First-principles data

intermetallic CrRuAl3 (I4mm, no. 107)
functional: DFT-r2SCAN
density: 5.52 g/cm³
energy above competing phases: 98 meV/atom
cohesive energy: 4.57 eV/atom
states at Fermi level: 0.23 per eV per atom